Calculated properties

With DFT (LDA), we obtain for TiZnAgCuS4 [I-4] a computed Eg (direct) of 0.892 eV. Calculations on the potassium sodium zinc arsenide KNaZn2As2 [P-3m1] (lattice fixed to that of KNaZn2P2) with DFT-r2SCAN yield a computed Eg (direct) of 1.190 eV. Calculations on CdZnSr2O2S2 [Cm] with DFT (LDA) yield a computed Eg (direct) of 1.878 eV. With revM11, we obtain for the magnesium zinc selenide MgZn3Se4 [P3m1] a computed Eg (direct) of 7.095 eV. Calculations on the magnesium indium oxide MgIn2O4 [Fd-3m] (lattice fixed to that of CdIn2O4) with DFT-HSE06 yield a computed Eg (direct) of 3.052 eV. With r2SCANh, we obtain for SrCa2As2 [P-3m1] (+1.2% biaxial strain in the (0001) plane) a computed Eg (direct) of 2.577 eV. Calculations on SnGaInZnN4 [Pm] with HISS+SOC yield a computed Eg (direct) of 1.550 eV. With evGW0@r2SCAN, we obtain for CdMgTeS [Pm] (under +5.4% shear between [001] and [010]) a computed Eg (direct) of 2.314 eV. With mBJ, we obtain for SrCuH3 [Cmc21] (at 10 GPa) a computed Eg (direct) of 2.253 eV. With DFT-HSE06, we obtain for CsNaH4N2 [Pm] a computed Eg (direct) of 2.805 eV. With DFT (LDA), we obtain for Y6MoO12 [R-3] (-1.5% uniaxial strain along [11-20]) a computed Eg (direct) of 2.358 eV. With DFT-HSE06, we obtain for Al3AuAs2Se2 [P-4m2] a computed Eg (direct) of 1.506 eV. With DFT-HSE06, we obtain for the cadmium zinc sulfide CdZn6S7 [R3m] (under +1.8% shear between [11-20] and [0001]) a computed Eg (direct) of 2.753 eV, an E_strain of 0.559 meV atom⁻¹ and a shear stress of 0.481 GPa. With HISS, we obtain for AgPS [Pnma] a computed Eg (direct) of 1.398 eV. Calculations on HRhS2 [Pmn2_1] ((010)-plane biaxial strain: -2%) with DD-RSH-CAM yield a computed Eg (direct) of 1.793 eV. Calculations on Ca6Sn2O [Fm-3m] with r2SCANh yield a computed Eg (direct) of 0.983 eV.